Computed values

Within r2SCAN+SOC, As3In4K4P in No. 1 is found to have a calculated minimum direct band gap of 0.948 eV.

InPS3 in No. 71 was studied in r2SCAN meta-GGA, where its calculated minimum direct band gap equals 2.034 eV.

Within DFT (PBEsol), Al4AsGa2Sb5 in No. 156 is found to have a calculated minimum direct band gap of 0.213 eV.

Within PBEsol+D3(BJ), C28F14S2 in No. 2 is found to have a calculated minimum direct band gap of 1.659 eV.

Within HSE06+D3, C36H30S6 in No. 2 is found to have a calculated minimum direct band gap of 1.806 eV.

Within r2SCAN meta-GGA, MgCd3Se3Te in P3m1 is found to have a calculated minimum direct band gap of 0.769 eV.

Within HSE06 hybrid DFT, Ba2GaPSn in No. 11 is found to have a calculated minimum direct band gap of 0.677 eV.

Within DFT (PBEsol), Ag2HgOSiTe3 in No. 8 is found to have a calculated minimum direct band gap of 0.433 eV.

Within DD-r2SCANH, BiGeNaTe3 in No. 156 (+1% uniaxial strain along [0001]) is found to have a calculated minimum direct band gap of 1.494 eV.

F6HgMgNa2 in No. 146 was studied in GW (G₀W₀@PBEsol), where its calculated minimum direct band gap equals 5.432 eV.

BeSeTeZn in No. 156 was studied in HSE06 hybrid DFT, where its calculated minimum direct band gap equals 2.054 eV.

Within M08-SO, zinc-blende BeTe (+1.2% uniaxial strain along [110]) is found to have a calculated minimum direct band gap of 6.292 eV. Measurements on unstrained BeTe (F-43m) find a smallest direct gap of 4.2 eV.

C50H60N4S2 in P-1 was studied in HSE06+D3(BJ), where its calculated minimum direct band gap equals 1.048 eV.

Within HSE06 hybrid DFT, CdS3Te2Zn4 in No. 44 is found to have a calculated minimum direct band gap of 1.733 eV.

Within HSE06 hybrid DFT, Cs2ZnS2 in Ibam is found to have a calculated minimum direct band gap of 3.763 eV.

Within r2SCAN meta-GGA, Sr2TiO3F2 in P4/nmm is found to have a calculated minimum direct band gap of 3.483 eV.